Within optB86b-vdW on r²SCAN geometries, copper diffusing by the vacancy mechanism in Al1 Os1 (Pm-3m) (on the Os sublattice, in a pair with one Os vacancy) (remark: not checked against measurements; an upper bound; activation energies built on it missed their lab check) is found to have a migration energy for three-dimensional diffusion of 2.95 eV and a peak energy of the highest impurity–vacancy exchange step, measured from the most strongly bound impurity–vacancy pair of 1.92 eV. Within DFT-PBEsol, Co migration by the interstitial mechanism in 3C-SiC (F-43m) (path: the lowest for long-range travel, charge +1) (remark: not checked against measurements) is found to have a migration barrier E_m of 2.33 eV, an activation volume for migration (positive when the barrier increases with pressure) of 3.7 Å3, a strain derivative of the migration barrier for biaxial strain in the (001) plane (tensile positive), minimum over orientations of -101 meV/%, a strain derivative of the migration barrier for biaxial strain in the (001) plane (tensile positive), maximum over orientations of -32 meV/%, a lower limit over orientations of the slope of hopping barrier versus tensile strain, uniaxial loading along [110] of -111 meV/% and a maximum strain derivative of the migration barrier over orientations, uniaxial stress along [110] (tensile strain positive) of 42 meV/%. Cr migration by the vacancy mechanism in IrAl (Pm-3m) (on Al's site, paired with a vacancy of Al) was studied in PBEsol on r²SCAN geometries (remark: not checked against measurements; activation energies built on it missed their lab check), where its migration energy for three-dimensional diffusion equals 3.47 eV and its peak energy of the highest impurity–vacancy exchange step, measured from the most strongly bound impurity–vacancy pair equals 3.47 eV. Fe_{i} migration in Al1 N1 Ti2 (P63/mmc) was studied in DFT (r2SCAN) (remark: not checked against measurements), where its activation energy for migration within the (001) plane equals 0.30 eV, its upper bound on the migration barrier for three-dimensional diffusion equals 5.22 eV and its dissolution energy of Fe at the rate-limiting saddle point (reference: bulk iron) equals 2.47 eV. Within RPBE on r²SCAN geometries, aluminum diffusing by the vacancy mechanism in C1 Hf1 (Fm-3m) (on the Hf sublattice, in a pair with one Hf vacancy) (remark: not checked against measurements; a lower path may be missing; activation energies built on it missed their lab check) is found to have a migration energy for three-dimensional diffusion of 4.76 eV and a peak energy of the highest impurity–vacancy exchange step, measured from the most strongly bound impurity–vacancy pair of 3.29 eV. Within RPBE, diffusion of the interstitial O along the coincidence interface of RuAl(110) with O-terminated α-quartz SiO2(0001) (matched at 10:6 surface cells, rotated by 0°, SiO2 strained by 1.1% and -1%) (remark: the same calculation in r2SCAN missed its lab check; an idealized interface; not relaxed in its magnetic state; the interface was relaxed in a higher electronic state) is found to have an E_m along [001] of 2.43 eV, an E_m along [1-10] of 2.04 eV, a migration barrier along the easiest direction, referenced to bulk of 0.78 eV and a migration barrier in the easiest direction minus the bulk's, plus the segregation energy of -2.37 eV. Within optB86b-vdW on r²SCAN geometries, Cr migration by the vacancy mechanism in Ti5Si3 (P63/mcm) (on Ti's site, paired with a vacancy of Ti) (remark: not checked against measurements; activation energies built on it missed their lab check) is found to have an E_m along [001] of 3.01 eV, an upper bound on the migration barrier for three-dimensional diffusion of 3.89 eV and a peak energy of the highest impurity–vacancy exchange step, measured from the most strongly bound impurity–vacancy pair of 3.46 eV. Within DFT-PBEsol, diffusion of the interstitial H along the (11-21) twin boundary in WC-type TaN (remark: not checked against measurements) is found to have an E_m along [1-100] of 0.77 eV, an E_m along [11-2-6] of 0.77 eV, a migration barrier along the easiest direction, referenced to bulk of -0.90 eV and a migration barrier in the easiest direction minus the bulk's, plus the segregation energy of -1.04 eV. Within optB86b-vdW on r²SCAN geometries, silver diffusing by the vacancy mechanism in Au (Fm-3m) (on the Au sublattice, in a pair with one Au vacancy) (remark: not checked against measurements) is found to have a migration energy for three-dimensional diffusion of 0.60 eV, a peak energy of the highest impurity–vacancy exchange step, measured from the most strongly bound impurity–vacancy pair of 0.60 eV and a solute–vacancy binding enthalpy at 0 K (positive when the pair is bound) of -0.01 eV. diffusion of the interstitial B along the Σ3 (112)[1-10] symmetric tilt grain boundary in L12 Al3Sc was studied in DFT (r2SCAN) (remark: not checked against measurements), where its E_m along [1-10] equals 1.40 eV. Mo migration by the interstitial mechanism in Ni3Si (Pm-3m) was studied in PBEsol on r²SCAN geometries (remark: not checked against measurements), where its migration energy for three-dimensional diffusion equals 1.59 eV and its dissolution energy of Mo at the rate-limiting saddle point (reference: bulk molybdenum) equals 6.49 eV. Rhenium diffusing by the vacancy mechanism in Al1 Ni1 (Pm-3m) (on the Ni sublattice, in a pair with one Ni vacancy) was studied in PBEsol on r²SCAN geometries (remark: not checked against measurements; activation energies built on it missed their lab check), where its migration energy for three-dimensional diffusion equals 3.51 eV and its peak energy of the highest impurity–vacancy exchange step, measured from the most strongly bound impurity–vacancy pair equals 3.51 eV. Within optB86b-vdW on r²SCAN geometries, Pd_{i} migration in N1 Zr1 (Fm-3m) (remark: not checked against measurements) is found to have a migration energy for three-dimensional diffusion of 0.73 eV, a dissolution energy of Pd at the rate-limiting saddle point (reference: bulk palladium) of 8.95 eV, an energy of the true interstitial relative to the lowest-energy configuration, in which it occupies a host site of 0.64 eV and an interstitial migration energy E_m along a path that never takes a substitutional site of 0.11 eV. Within optB86b-vdW on r²SCAN geometries, beryllium diffusing by the vacancy mechanism in C1 Mo1 (P-6m2) (on the C sublattice, in a pair with one C vacancy) (remark: not checked against measurements; activation energies built on it missed their lab check) is found to have an activation energy for migration within the (001) plane of 2.28 eV, an upper bound on the migration barrier for three-dimensional diffusion of 4.25 eV and a peak energy of the highest impurity–vacancy exchange step, measured from the most strongly bound impurity–vacancy pair of 0.79 eV. Within optB86b-vdW on r²SCAN geometries, Pt_{i} migration in N2 Ta1 Ti1 (I41/amd) (alloy with ordered site occupancies) (remark: not checked against measurements) is found to have an E_m along [100] of 1.19 eV, a migration energy for three-dimensional diffusion of 1.39 eV, a dissolution energy of Pt at the rate-limiting saddle point (reference: bulk platinum) of 10.31 eV, an energy of the true interstitial relative to the lowest-energy configuration, in which it occupies a host site of 0.43 eV and an interstitial migration energy E_m along a path that never takes a substitutional site of 0.76 eV. Within PBEsol on r²SCAN geometries, Pt migration by the vacancy mechanism in Zr (P63/mmc) (on Zr's site, paired with a vacancy of Zr) (remark: not checked against measurements) is found to have an activation energy for migration within the (001) plane of 1.01 eV, an upper bound on the migration barrier for three-dimensional diffusion of 1.01 eV, a peak energy of the highest impurity–vacancy exchange step, measured from the most strongly bound impurity–vacancy pair of 1.02 eV and a solute–vacancy binding enthalpy at 0 K (positive when the pair is bound) of 0.18 eV. Within PBEsol on r²SCAN geometries, Sb_{i} migration in N1 Nb2 (P-31m) (remark: not checked against measurements; a lower, disordered structure isn't counted) is found to have an activation energy for migration within the (001) plane of 0.66 eV, a migration energy for three-dimensional diffusion of 2.08 eV, a dissolution energy of Sb at the rate-limiting saddle point (reference: bulk antimony) of 8.79 eV, an energy of the true interstitial relative to the lowest-energy configuration, in which it occupies a host site of 0.17 eV and an interstitial migration energy E_m along a path that never takes a substitutional site of 0.49 eV. Within optB86b-vdW on r²SCAN geometries, iron diffusing by the vacancy mechanism in Al2 Au1 (Fm-3m) (on the Al sublattice, in a pair with one Al vacancy) (remark: not checked against measurements; a lower path may be missing; activation energies built on it missed their lab check) is found to have a migration energy for three-dimensional diffusion of 1.03 eV and a peak energy of the highest impurity–vacancy exchange step, measured from the most strongly bound impurity–vacancy pair of 0.99 eV. Within DFT (r2SCAN), diffusion of the pair of substitutional S and a vacancy on Rh sites along the Σ5 (310)[001] symmetric tilt grain boundary in CsCl-type RhAl (remark: not checked against measurements) is found to have an E_m along [001] of 2.07 eV. Within RPBE on r²SCAN geometries, bismuth diffusing by the vacancy mechanism in C1 W1 (P-6m2) (on the W sublattice, in a pair with one W vacancy) (remark: not checked against measurements; activation energies built on it missed their lab check) is found to have an activation energy for migration within the (001) plane of 4.55 eV, an upper bound on the migration barrier for three-dimensional diffusion of 4.61 eV and a peak energy of the highest impurity–vacancy exchange step, measured from the most strongly bound impurity–vacancy pair of 1.40 eV. Sn_{i} migration in Ni1 Si2 (Fm-3m) was studied in PBEsol on r²SCAN geometries (remark: not checked against measurements), where its migration energy for three-dimensional diffusion equals 1.92 eV and its dissolution energy of Sn at the rate-limiting saddle point (reference: bulk tin) equals 6.97 eV. Scandium diffusing by the vacancy mechanism in C1 Mo2 (Pbcn) (on the Mo site, paired with a V_Mo, axes a < c < b) was studied in DFT (r2SCAN) (remark: not checked against measurements; activation energies built on it missed their lab check), where its E_m along [100] equals 2.70 eV, its upper-bound migration barrier for diffusion in the (010) plane equals 2.72 eV, its upper bound on the migration barrier for three-dimensional diffusion equals 2.78 eV and its peak energy of the highest impurity–vacancy exchange step, measured from the most strongly bound impurity–vacancy pair equals 2.41 eV. Ga migration by the interstitial mechanism in V2AlC (P63/mmc) was studied in DFT (r2SCAN) (remark: not checked against measurements), where its activation energy for migration within the (001) plane equals 0.26 eV, its upper bound on the migration barrier for three-dimensional diffusion equals 6.51 eV and its dissolution energy of Ga at the rate-limiting saddle point (reference: bulk gallium) equals 3.39 eV. Lanthanum diffusing by the vacancy mechanism in C1 Ta2 (P-3m1) (on the Ta sublattice, in a pair with one Ta vacancy) was studied in DFT (r2SCAN) (remark: not checked against measurements; activation energies built on it missed their lab check), where its activation energy for migration within the (001) plane equals 5.04 eV, its upper bound on the migration barrier for three-dimensional diffusion equals 7.30 eV and its peak energy of the highest impurity–vacancy exchange step, measured from the most strongly bound impurity–vacancy pair equals 5.04 eV.